Relaxed structures from a DFT study of the reaction O-H* + O-Zr(NMe2)3* → (O)2Zr(NMe2)2* + HNMe2 (later ligand exchange; following O-H* + Zr(NMe2)4 → O-Zr(NMe2)3* + HNMe2; the grafted Zr is bonded to two O and one OH of the surface) on hydroxylated monoclinic HfO2(001), with 7.6 bridging OH per nm²

They can include metastable forms, forms that only their symmetry keeps from distorting, and reference structures, such as a clean host or a free molecule. Many lattices were held, and may come from another functional. Learned potentials proposed many of the starting structures, and made any amorphous part.

A slab (6 C, 33 H, 32 Hf, 3 N, 72 O and 1 Zr atoms), relaxed in r2SCAN+rVV10 with the first 36 atoms held:
147
Lattice="10.179 0 0 0 10.3684 0 0 0 27.5" pbc="T T F"
H 3.292 1.962 6
H 8.381 1.962 6.001
H 3.289 7.146 6
H 8.379 7.145 6
O 3.831 1.323 6.473
O 8.92 1.323 6.473
O 3.829 6.508 6.472
O 8.919 6.507 6.472
H 0.565 0.193 6.641
H 5.654 0.192 6.641
H 0.564 5.377 6.64
H 5.653 5.374 6.643
O 4.339 3.886 6.775
O 9.429 3.885 6.775
O 4.34 9.069 6.774
O 9.429 9.069 6.774
O 1.188 0.791 7.1
O 6.277 0.791 7.099
O 1.187 5.975 7.099
O 6.276 5.973 7.1
Hf 2.993 4.966 7.691
Hf 8.083 4.966 7.691
Hf 2.994 10.15 7.691
Hf 8.083 10.15 7.691
Hf 5.069 2.405 7.925
Hf 10.159 2.406 7.924
Hf 5.069 7.59 7.924
Hf 10.158 7.59 7.924
O 1.733 3.438 8.218
O 6.823 3.437 8.218
O 1.733 8.621 8.218
O 6.823 8.621 8.218
O 3.591 1.225 9.029
O 8.681 1.225 9.029
O 3.591 6.409 9.028
O 8.681 6.409 9.028
O 4.036 3.889 9.309
O 9.121 3.888 9.313
O 4.033 9.071 9.302
O 9.124 9.07 9.303
O 0.815 1.643 9.826
O 5.898 1.654 9.831
O 0.811 6.826 9.828
O 5.899 6.835 9.84
Hf 2.464 2.771 10.194
Hf 7.546 2.781 10.203
Hf 2.463 7.952 10.189
Hf 7.557 7.956 10.196
Hf 4.695 0.217 10.644
Hf 9.784 0.219 10.647
Hf 4.712 5.395 10.662
Hf 9.782 5.403 10.654
O 1.297 4.264 10.935
O 1.288 9.436 10.938
O 6.392 9.452 10.924
O 6.403 4.275 10.952
O 3.126 1.326 11.587
O 8.215 1.333 11.592
O 3.132 6.513 11.596
O 8.216 6.509 11.606
O 3.62 3.835 11.866
O 8.712 3.85 11.886
O 3.612 9.028 11.852
O 8.71 9.01 11.86
O 0.351 0.902 12.515
O 5.446 0.893 12.517
O 0.363 6.088 12.525
O 5.44 6.067 12.557
Hf 2.049 4.944 12.796
Hf 2.039 10.13 12.801
Hf 7.147 10.13 12.794
Hf 7.173 4.964 12.862
Hf 4.275 7.595 13.24
Hf 4.29 2.388 13.254
Hf 9.358 2.404 13.266
Hf 9.351 7.561 13.279
O 0.871 3.489 13.594
O 5.976 3.484 13.592
O 0.845 8.682 13.64
O 5.941 8.687 13.586
O 2.72 1.259 14.139
O 7.787 1.281 14.153
O 2.69 6.465 14.163
O 7.799 6.489 14.188
O 3.175 3.934 14.425
O 3.156 9.122 14.41
O 8.252 9.133 14.399
O 8.297 3.97 14.499
O 10.107 1.689 15.195
O 4.992 1.764 15.246
O 4.942 6.987 15.239
O 10.089 6.921 15.302
Hf 1.623 2.766 15.496
Hf 6.776 2.774 15.502
Hf 1.666 7.936 15.499
Hf 6.756 7.924 15.5
Hf 3.785 5.4 15.703
Hf 3.739 0.222 15.756
Hf 8.82 0.202 15.753
Hf 8.911 5.389 16.045
O 5.575 4.444 16.219
O 0.477 9.576 16.307
O 5.542 9.584 16.303
O 0.511 4.228 16.369
H 6.21 5.125 16.587
O 2.431 1.338 16.703
O 7.482 1.279 16.695
O 2.367 6.383 16.735
O 7.31 6.422 16.692
H 6.177 10.199 16.732
H 1.095 10.19 16.754
O 7.977 9.01 16.918
O 7.905 3.782 17.029
O 3.025 3.885 17.032
O 2.889 8.998 16.951
H 3.517 3.147 17.412
H 8.496 8.4 17.448
H 8.297 3.06 17.527
H 3.453 8.402 17.454
H 0.103 7.872 17.969
H 9.898 2.374 18.095
Zr 1.452 4.948 18.198
N 9.623 5.865 18.314
H 4.315 6.641 18.401
C 9.767 7.267 18.721
H 0.839 1.187 18.764
H 8.778 7.706 18.935
C 0.309 2.127 18.985
H 7.703 5.591 19.174
N 1.241 3.193 19.298
H 8.749 4.165 19.271
C 8.737 5.251 19.322
C 3.909 6.712 19.418
N 2.686 5.962 19.546
H 0.155 7.37 19.659
H 3.772 7.783 19.654
H 9.789 1.93 19.815
H 2.762 1.836 19.86
H 4.696 6.339 20.096
C 2.219 2.711 20.257
H 9.056 5.537 20.335
H 2.95 3.488 20.492
C 2.196 6.01 20.911
H 1.278 5.416 21.019
H 1.742 2.391 21.198
H 1.965 7.04 21.23
H 2.929 5.606 21.63

A slab (4 C, 26 H, 32 Hf, 2 N, 72 O and 1 Zr atoms), relaxed in r2SCAN+rVV10 with the first 36 atoms held:
137
Lattice="10.179 0 0 0 10.3684 0 0 0 27.5" pbc="T T F"
H 3.292 1.962 6
H 8.381 1.962 6.001
H 3.289 7.146 6
H 8.379 7.145 6
O 3.831 1.323 6.473
O 8.92 1.323 6.473
O 3.829 6.508 6.472
O 8.919 6.507 6.472
H 0.565 0.193 6.641
H 5.654 0.192 6.641
H 0.564 5.377 6.64
H 5.653 5.374 6.643
O 4.339 3.886 6.775
O 9.429 3.885 6.775
O 4.34 9.069 6.774
O 9.429 9.069 6.774
O 1.188 0.791 7.1
O 6.277 0.791 7.099
O 1.187 5.975 7.099
O 6.276 5.973 7.1
Hf 2.993 4.966 7.691
Hf 8.083 4.966 7.691
Hf 2.994 10.15 7.691
Hf 8.083 10.15 7.691
Hf 5.069 2.405 7.925
Hf 10.159 2.406 7.924
Hf 5.069 7.59 7.924
Hf 10.158 7.59 7.924
O 1.733 3.438 8.218
O 6.823 3.437 8.218
O 1.733 8.621 8.218
O 6.823 8.621 8.218
O 3.591 1.225 9.029
O 8.681 1.225 9.029
O 3.591 6.409 9.028
O 8.681 6.409 9.028
O 4.038 3.891 9.302
O 9.121 3.887 9.312
O 4.032 9.069 9.302
O 9.124 9.07 9.303
O 0.817 1.638 9.819
O 5.895 1.658 9.836
O 0.813 6.821 9.826
O 5.897 6.839 9.845
Hf 2.465 2.772 10.187
Hf 7.547 2.78 10.205
Hf 2.461 7.952 10.191
Hf 7.559 7.953 10.196
Hf 4.699 0.209 10.641
Hf 9.782 0.223 10.646
Hf 4.711 5.393 10.662
Hf 9.778 5.403 10.656
O 1.285 4.253 10.941
O 6.406 4.283 10.945
O 1.284 9.434 10.94
O 6.4 9.454 10.915
O 3.127 1.321 11.58
O 8.212 1.329 11.592
O 3.128 6.511 11.606
O 8.209 6.509 11.615
O 3.615 3.828 11.836
O 8.713 3.852 11.886
O 3.608 9.021 11.852
O 8.716 9.006 11.863
O 0.361 0.924 12.502
O 5.439 0.866 12.518
O 0.368 6.104 12.515
O 5.425 6.05 12.575
Hf 2.049 4.949 12.789
Hf 2.043 10.146 12.79
Hf 7.148 10.125 12.79
Hf 7.167 4.953 12.862
Hf 4.291 2.385 13.231
Hf 9.367 2.413 13.281
Hf 4.259 7.584 13.258
Hf 9.35 7.557 13.282
O 5.993 3.445 13.556
O 0.854 3.538 13.634
O 0.832 8.702 13.645
O 5.942 8.665 13.571
O 2.714 1.282 14.132
O 7.785 1.273 14.147
O 2.655 6.456 14.203
O 7.808 6.481 14.211
O 3.209 3.933 14.356
O 3.149 9.147 14.4
O 8.249 9.119 14.402
O 8.275 3.964 14.495
O 10.097 1.697 15.18
O 4.983 1.766 15.237
O 10.124 6.89 15.317
O 4.895 7.018 15.253
Hf 1.654 2.784 15.514
Hf 6.766 2.757 15.496
Hf 6.714 7.929 15.487
Hf 1.653 8.002 15.487
Hf 8.838 0.201 15.728
Hf 3.779 5.332 15.702
Hf 3.718 0.25 15.758
Hf 8.822 5.419 16.034
O 5.578 4.459 16.128
O 0.509 9.626 16.289
O 5.539 9.605 16.306
O 0.34 4.112 16.45
H 6.199 5.183 16.488
H 1.136 10.315 16.637
H 6.191 10.275 16.62
O 2.31 1.264 16.679
O 7.492 1.251 16.692
O 7.187 6.388 16.682
O 2.434 6.519 16.842
O 8.039 8.936 16.849
O 2.838 3.942 16.882
O 2.926 9.023 16.948
O 7.843 3.783 17.037
H 3.571 8.39 17.28
H 8.406 3.091 17.396
H 10.142 7.95 17.822
H 7.87 8.878 17.791
Zr 1.469 5.093 17.878
N 9.601 5.917 18.168
C 9.85 7.28 18.63
H 8.975 4.128 19.148
H 8.949 7.706 19.1
H 1.09 2.743 19.181
C 8.898 5.212 19.252
H 7.829 5.465 19.251
H 0.448 7.311 19.422
N 1.89 4.588 19.817
C 1.54 3.208 20.075
H 9.333 5.479 20.225
H 2.423 2.597 20.315
H 2.835 6.257 20.658
H 0.811 3.105 20.895
C 2.577 5.223 20.913
H 3.512 4.7 21.17
H 1.956 5.253 21.823

A slab (4 C, 26 H, 32 Hf, 2 N, 72 O and 1 Zr atoms), relaxed in r2SCAN+rVV10 with the first 36 atoms held:
137
Lattice="10.179 0 0 0 10.3684 0 0 0 27.5" pbc="T T F"
H 3.292 1.962 6
H 8.381 1.962 6.001
H 3.289 7.146 6
H 8.379 7.145 6
O 3.831 1.323 6.473
O 8.92 1.323 6.473
O 3.829 6.508 6.472
O 8.919 6.507 6.472
H 0.565 0.193 6.641
H 5.654 0.192 6.641
H 0.564 5.377 6.64
H 5.653 5.374 6.643
O 4.339 3.886 6.775
O 9.429 3.885 6.775
O 4.34 9.069 6.774
O 9.429 9.069 6.774
O 1.188 0.791 7.1
O 6.277 0.791 7.099
O 1.187 5.975 7.099
O 6.276 5.973 7.1
Hf 2.993 4.966 7.691
Hf 8.083 4.966 7.691
Hf 2.994 10.15 7.691
Hf 8.083 10.15 7.691
Hf 5.069 2.405 7.925
Hf 10.159 2.406 7.924
Hf 5.069 7.59 7.924
Hf 10.158 7.59 7.924
O 1.733 3.438 8.218
O 6.823 3.437 8.218
O 1.733 8.621 8.218
O 6.823 8.621 8.218
O 3.591 1.225 9.029
O 8.681 1.225 9.029
O 3.591 6.409 9.028
O 8.681 6.409 9.028
O 4.034 3.891 9.303
O 9.122 3.886 9.309
O 4.03 9.069 9.307
O 9.125 9.071 9.304
O 0.818 1.637 9.819
O 5.897 1.653 9.835
O 0.817 6.819 9.823
O 5.898 6.837 9.839
Hf 2.464 2.771 10.19
Hf 7.551 2.775 10.201
Hf 2.46 7.954 10.197
Hf 7.557 7.955 10.195
Hf 4.698 0.212 10.648
Hf 9.786 0.221 10.648
Hf 4.7 5.4 10.656
Hf 9.781 5.402 10.654
O 6.395 4.276 10.936
O 1.289 9.436 10.946
O 6.395 9.451 10.925
O 1.281 4.244 10.954
O 3.128 1.324 11.586
O 8.217 1.326 11.593
O 3.124 6.512 11.607
O 8.213 6.511 11.601
O 3.614 3.834 11.842
O 8.709 3.844 11.878
O 3.614 9.022 11.867
O 8.716 9.016 11.861
O 0.371 0.929 12.506
O 5.441 0.879 12.523
O 0.37 6.11 12.508
O 5.43 6.067 12.553
Hf 7.148 4.949 12.826
Hf 2.052 4.955 12.798
Hf 2.051 10.142 12.805
Hf 7.146 10.13 12.797
Hf 4.282 2.392 13.243
Hf 9.375 2.4 13.281
Hf 4.274 7.586 13.277
Hf 9.363 7.572 13.269
O 5.97 3.471 13.577
O 0.845 8.704 13.642
O 5.949 8.675 13.591
O 0.831 3.57 13.668
O 2.707 1.288 14.147
O 7.786 1.28 14.152
O 2.675 6.462 14.208
O 7.808 6.466 14.177
O 3.2 3.938 14.367
O 3.156 9.143 14.426
O 8.253 9.127 14.407
O 8.255 3.951 14.458
O 10.088 1.718 15.206
O 4.978 1.776 15.249
O 10.122 6.894 15.268
O 4.951 6.993 15.265
Hf 1.654 2.809 15.542
Hf 6.753 2.756 15.517
Hf 6.743 7.949 15.515
Hf 1.66 7.988 15.516
Hf 3.762 5.345 15.735
Hf 8.825 0.211 15.757
Hf 3.719 0.253 15.775
Hf 8.825 5.381 15.848
O 5.578 4.453 16.2
O 0.488 9.605 16.295
O 5.557 9.603 16.3
O 0.288 4.198 16.49
H 6.194 5.101 16.626
O 2.313 1.281 16.682
O 7.48 1.281 16.696
O 7.398 6.45 16.695
H 6.181 10.223 16.736
H 1.108 10.28 16.67
O 2.445 6.527 16.831
O 2.812 3.967 16.879
O 8.014 9 16.946
O 7.878 3.841 17.027
O 2.915 9.048 16.974
H 8.454 3.169 17.407
H 8.576 8.336 17.359
H 3.518 8.408 17.366
Zr 1.394 5.101 17.957
H 0.778 8.487 18.575
N 0.044 6.522 18.705
H 2.82 2.481 18.858
H 8.203 5.992 19.135
H 9.262 8.386 19.112
H 9.35 4.662 19.25
C 0.069 7.897 19.158
C 9.229 5.745 19.44
N 2.052 4.245 19.719
C 2.737 2.968 19.831
H 3.752 3.098 20.24
H 0.374 7.95 20.217
H 2.198 2.289 20.512
H 9.326 5.883 20.527
H 1.462 5.864 20.937
C 1.918 4.873 21.02
H 2.9 4.998 21.502
H 1.299 4.27 21.704

A slab (4 C, 26 H, 32 Hf, 2 N, 72 O and 1 Zr atoms), relaxed in r2SCAN+rVV10 with the first 36 atoms held:
137
Lattice="10.179 0 0 0 10.3684 0 0 0 27.5" pbc="T T F"
H 3.292 1.962 6
H 8.381 1.962 6.001
H 3.289 7.146 6
H 8.379 7.145 6
O 3.831 1.323 6.473
O 8.92 1.323 6.473
O 3.829 6.508 6.472
O 8.919 6.507 6.472
H 0.565 0.193 6.641
H 5.654 0.192 6.641
H 0.564 5.377 6.64
H 5.653 5.374 6.643
O 4.339 3.886 6.775
O 9.429 3.885 6.775
O 4.34 9.069 6.774
O 9.429 9.069 6.774
O 1.188 0.791 7.1
O 6.277 0.791 7.099
O 1.187 5.975 7.099
O 6.276 5.973 7.1
Hf 2.993 4.966 7.691
Hf 8.083 4.966 7.691
Hf 2.994 10.15 7.691
Hf 8.083 10.15 7.691
Hf 5.069 2.405 7.925
Hf 10.159 2.406 7.924
Hf 5.069 7.59 7.924
Hf 10.158 7.59 7.924
O 1.733 3.438 8.218
O 6.823 3.437 8.218
O 1.733 8.621 8.218
O 6.823 8.621 8.218
O 3.591 1.225 9.029
O 8.681 1.225 9.029
O 3.591 6.409 9.028
O 8.681 6.409 9.028
O 4.036 3.89 9.303
O 9.121 3.887 9.312
O 4.031 9.07 9.304
O 9.125 9.071 9.304
O 0.818 1.637 9.818
O 5.897 1.656 9.835
O 0.815 6.82 9.825
O 5.898 6.837 9.84
Hf 2.464 2.772 10.189
Hf 7.55 2.777 10.204
Hf 2.461 7.953 10.194
Hf 7.557 7.955 10.196
Hf 4.699 0.212 10.644
Hf 9.784 0.222 10.647
Hf 4.706 5.396 10.658
Hf 9.779 5.403 10.656
O 1.282 4.249 10.948
O 6.401 4.277 10.942
O 1.286 9.434 10.944
O 6.399 9.455 10.92
O 3.127 1.323 11.583
O 8.215 1.326 11.593
O 3.127 6.511 11.604
O 8.212 6.511 11.606
O 3.614 3.832 11.842
O 8.711 3.846 11.886
O 3.61 9.022 11.858
O 8.716 9.012 11.864
O 0.368 0.928 12.503
O 5.44 0.876 12.522
O 0.368 6.109 12.516
O 5.432 6.06 12.558
Hf 2.048 4.949 12.797
Hf 7.159 4.952 12.843
Hf 2.051 10.148 12.797
Hf 7.147 10.132 12.796
Hf 4.287 2.392 13.241
Hf 9.371 2.401 13.286
Hf 4.266 7.581 13.262
Hf 9.357 7.571 13.275
O 5.98 3.467 13.576
O 0.835 8.714 13.65
O 5.945 8.669 13.576
O 0.841 3.548 13.653
O 2.712 1.285 14.14
O 7.784 1.279 14.154
O 2.666 6.458 14.196
O 7.82 6.471 14.191
O 3.2 3.93 14.368
O 3.157 9.147 14.411
O 8.246 9.128 14.406
O 8.267 3.963 14.482
O 10.091 1.691 15.201
O 4.98 1.78 15.247
O 4.928 6.995 15.247
O 10.122 6.907 15.31
Hf 1.644 2.799 15.541
Hf 6.763 2.753 15.514
Hf 6.721 7.946 15.498
Hf 1.665 8.005 15.495
Hf 3.77 5.332 15.718
Hf 8.826 0.195 15.763
Hf 3.718 0.261 15.766
Hf 8.827 5.399 15.928
O 5.574 4.447 16.198
O 0.482 9.586 16.337
O 5.549 9.603 16.29
O 0.302 4.173 16.436
H 6.194 5.138 16.571
O 2.317 1.278 16.682
O 7.476 1.261 16.694
O 7.296 6.425 16.675
H 6.178 10.225 16.719
H 1.104 10.26 16.707
O 2.46 6.533 16.802
O 2.785 3.978 16.889
O 7.995 8.974 16.945
O 7.88 3.806 17.034
O 2.924 9.041 16.963
H 3.567 8.41 17.301
H 8.471 3.142 17.402
H 8.511 8.282 17.369
Zr 1.385 5.153 17.897
N 9.703 6.028 18.495
H 1.182 7.413 18.604
H 9.814 8.191 18.631
H 3.749 3.368 18.913
H 8.029 4.851 19.003
C 0.142 7.275 18.966
H 7.762 6.585 19.153
C 8.503 5.787 19.291
N 2.095 4.411 19.694
C 3.266 3.566 19.87
H 0.186 7.31 20.063
H 2.989 2.599 20.319
H 8.76 5.748 20.36
H 3.996 4.04 20.545
H 0.544 5.236 20.869
C 1.433 4.611 20.971
H 1.115 3.653 21.413
H 2.104 5.094 21.699

A slab (4 C, 26 H, 32 Hf, 2 N, 72 O and 1 Zr atoms), relaxed in r2SCAN+rVV10 with the first 36 atoms held:
137
Lattice="10.179 0 0 0 10.3684 0 0 0 27.5" pbc="T T F"
H 3.292 1.962 6
H 8.381 1.962 6.001
H 3.289 7.146 6
H 8.379 7.145 6
O 3.831 1.323 6.473
O 8.92 1.324 6.473
O 3.829 6.508 6.472
O 8.919 6.507 6.472
H 0.565 0.193 6.641
H 5.654 0.192 6.641
H 0.564 5.377 6.64
H 5.653 5.374 6.643
O 4.339 3.886 6.775
O 9.429 3.885 6.775
O 4.34 9.07 6.774
O 9.429 9.07 6.774
O 1.188 0.791 7.1
O 6.277 0.791 7.099
O 1.187 5.975 7.099
O 6.276 5.973 7.1
Hf 2.993 4.966 7.691
Hf 8.083 4.966 7.691
Hf 2.994 10.15 7.691
Hf 8.083 10.15 7.691
Hf 5.069 2.406 7.925
Hf 10.158 2.406 7.924
Hf 5.069 7.59 7.924
Hf 10.158 7.59 7.924
O 1.733 3.438 8.218
O 6.823 3.437 8.218
O 1.733 8.621 8.218
O 6.823 8.621 8.218
O 3.591 1.225 9.029
O 8.681 1.225 9.029
O 3.592 6.409 9.028
O 8.681 6.409 9.028
O 4.038 3.891 9.302
O 9.121 3.887 9.312
O 4.032 9.069 9.301
O 9.125 9.07 9.303
O 0.817 1.639 9.819
O 5.895 1.658 9.837
O 0.813 6.822 9.826
O 5.897 6.839 9.845
Hf 2.465 2.772 10.187
Hf 7.547 2.78 10.205
Hf 2.461 7.952 10.191
Hf 7.56 7.954 10.196
Hf 4.699 0.21 10.641
Hf 9.782 0.223 10.646
Hf 4.712 5.393 10.662
Hf 9.778 5.403 10.656
O 1.285 4.253 10.941
O 6.406 4.283 10.945
O 1.285 9.435 10.94
O 6.401 9.455 10.915
O 3.127 1.321 11.58
O 8.212 1.328 11.592
O 3.129 6.511 11.606
O 8.209 6.509 11.615
O 3.616 3.828 11.836
O 8.713 3.852 11.885
O 3.608 9.021 11.851
O 8.716 9.006 11.862
O 0.361 0.924 12.502
O 5.439 0.866 12.517
O 0.367 6.104 12.515
O 5.426 6.05 12.575
Hf 2.049 4.949 12.789
Hf 2.044 10.146 12.79
Hf 7.148 10.125 12.79
Hf 7.168 4.953 12.861
Hf 4.291 2.385 13.231
Hf 9.367 2.413 13.282
Hf 4.259 7.583 13.258
Hf 9.351 7.557 13.282
O 5.993 3.445 13.556
O 0.854 3.539 13.635
O 0.834 8.701 13.644
O 5.942 8.666 13.571
O 2.714 1.282 14.133
O 7.785 1.273 14.147
O 2.656 6.455 14.203
O 7.809 6.481 14.211
O 3.209 3.932 14.356
O 3.15 9.146 14.4
O 8.25 9.12 14.401
O 8.274 3.964 14.495
O 10.097 1.698 15.179
O 4.984 1.765 15.237
O 10.125 6.889 15.316
O 4.895 7.019 15.251
Hf 1.654 2.784 15.515
Hf 6.766 2.756 15.497
Hf 6.713 7.93 15.487
Hf 1.654 8.001 15.486
Hf 8.838 0.201 15.728
Hf 3.779 5.331 15.702
Hf 3.718 0.25 15.758
Hf 8.82 5.421 16.031
O 5.578 4.457 16.129
O 0.51 9.626 16.287
O 5.539 9.604 16.31
O 0.337 4.113 16.45
H 6.199 5.184 16.487
H 1.137 10.316 16.635
H 6.191 10.273 16.625
O 2.31 1.263 16.678
O 7.493 1.251 16.692
O 7.182 6.386 16.679
O 2.437 6.52 16.843
O 8.041 8.932 16.849
O 2.835 3.944 16.882
O 2.927 9.023 16.949
O 7.844 3.784 17.037
H 3.573 8.389 17.276
H 8.411 3.092 17.392
H 10.158 7.949 17.812
H 7.876 8.87 17.792
Zr 1.463 5.096 17.876
N 9.596 5.921 18.164
C 9.873 7.28 18.624
H 8.99 7.719 19.114
H 8.941 4.145 19.15
H 0.97 2.753 19.297
C 8.884 5.231 19.252
H 7.819 5.503 19.252
H 0.489 7.298 19.4
N 1.885 4.58 19.812
C 1.488 3.229 20.146
H 9.325 5.493 20.222
H 2.355 2.59 20.371
H 2.969 6.227 20.522
C 2.678 5.217 20.834
H 0.799 3.195 21.006
H 3.6 4.654 21.048
H 2.123 5.313 21.782

A slab (4 C, 26 H, 32 Hf, 2 N, 72 O and 1 Zr atoms), relaxed in r2SCAN+rVV10 with the first 36 atoms held:
137
Lattice="10.179 0 0 0 10.3684 0 0 0 27.5" pbc="T T F"
H 3.292 1.962 6
H 8.381 1.962 6.001
H 3.289 7.146 6
H 8.379 7.145 6
O 3.831 1.323 6.473
O 8.92 1.323 6.473
O 3.829 6.508 6.472
O 8.919 6.507 6.472
H 0.565 0.193 6.641
H 5.654 0.192 6.641
H 0.564 5.377 6.64
H 5.653 5.374 6.643
O 4.339 3.886 6.775
O 9.429 3.885 6.775
O 4.34 9.069 6.774
O 9.429 9.069 6.774
O 1.188 0.791 7.1
O 6.277 0.791 7.099
O 1.187 5.975 7.099
O 6.276 5.973 7.1
Hf 2.993 4.966 7.691
Hf 8.083 4.966 7.691
Hf 2.994 10.15 7.691
Hf 8.083 10.15 7.691
Hf 5.069 2.405 7.925
Hf 10.159 2.406 7.924
Hf 5.069 7.59 7.924
Hf 10.158 7.59 7.924
O 1.733 3.438 8.218
O 6.823 3.437 8.218
O 1.733 8.621 8.218
O 6.823 8.621 8.218
O 3.591 1.225 9.029
O 8.681 1.225 9.029
O 3.591 6.409 9.028
O 8.681 6.409 9.028
O 4.038 3.891 9.302
O 9.121 3.887 9.313
O 4.032 9.069 9.302
O 9.125 9.07 9.303
O 0.818 1.638 9.819
O 5.895 1.659 9.837
O 0.814 6.82 9.825
O 5.897 6.839 9.845
Hf 2.465 2.772 10.186
Hf 7.547 2.781 10.205
Hf 2.461 7.952 10.191
Hf 7.559 7.954 10.196
Hf 4.699 0.21 10.641
Hf 9.782 0.223 10.646
Hf 4.712 5.393 10.662
Hf 9.778 5.403 10.656
O 1.283 4.251 10.942
O 6.407 4.284 10.945
O 1.284 9.433 10.942
O 6.401 9.455 10.915
O 3.127 1.32 11.58
O 8.213 1.329 11.592
O 3.13 6.512 11.605
O 8.209 6.508 11.615
O 3.616 3.828 11.835
O 8.714 3.852 11.887
O 3.608 9.022 11.852
O 8.716 9.006 11.863
O 0.362 0.926 12.502
O 5.44 0.866 12.518
O 0.369 6.106 12.514
O 5.426 6.049 12.575
Hf 2.049 4.949 12.788
Hf 2.043 10.146 12.791
Hf 7.149 10.126 12.79
Hf 7.168 4.954 12.863
Hf 4.292 2.386 13.229
Hf 9.37 2.414 13.283
Hf 4.26 7.585 13.256
Hf 9.35 7.558 13.282
O 5.995 3.446 13.555
O 0.853 3.542 13.641
O 0.83 8.704 13.649
O 5.943 8.667 13.57
O 2.715 1.282 14.132
O 7.788 1.276 14.147
O 2.658 6.457 14.2
O 7.807 6.483 14.21
O 3.21 3.932 14.353
O 3.148 9.145 14.4
O 8.25 9.122 14.4
O 8.278 3.966 14.499
O 10.104 1.695 15.179
O 4.984 1.767 15.237
O 10.123 6.887 15.318
O 4.899 7.019 15.251
Hf 1.66 2.78 15.517
Hf 6.766 2.758 15.496
Hf 6.719 7.929 15.485
Hf 1.651 8 15.49
Hf 8.84 0.204 15.729
Hf 3.782 5.334 15.695
Hf 3.72 0.248 15.756
Hf 8.828 5.415 16.04
O 5.582 4.464 16.126
O 0.505 9.616 16.302
O 5.537 9.604 16.304
O 0.347 4.106 16.469
H 6.203 5.183 16.49
H 6.19 10.269 16.623
O 2.315 1.261 16.678
O 7.496 1.257 16.692
O 7.202 6.394 16.687
H 1.133 10.302 16.653
O 2.437 6.513 16.834
O 8.028 8.949 16.842
O 2.856 3.939 16.88
O 2.929 9.019 16.948
O 7.838 3.784 17.04
H 3.579 8.388 17.271
H 8.382 3.084 17.413
H 7.887 8.866 17.787
Zr 1.484 5.079 17.882
H 9.998 7.978 17.918
N 9.622 5.907 18.177
C 9.675 7.273 18.685
H 8.681 7.59 19.043
H 9.278 4.005 19.083
C 9.044 5.066 19.238
H 7.95 5.148 19.26
H 3.371 6.282 19.469
H 0.172 7.355 19.555
N 2.022 4.697 19.827
H 9.451 5.35 20.218
C 3.176 5.49 20.209
H 4.094 4.884 20.285
H 0.906 3.026 20.42
C 1.747 3.636 20.763
H 2.614 2.967 20.883
H 3.025 6 21.173
H 1.491 4.026 21.761
